Computed values

GGA-PBEsol predicts that a neutral missing hafnium atom (VHf) in ordered Hf0.5Zr0.5WC2 (space group C2/m, no. 12) (32-atom cell) (remark: doubtful: it relaxed to a cell whose proportions differ from the given one's by over 8%) has a DOS within ~0.4 eV of E_F of 0.260 states/eV per atom.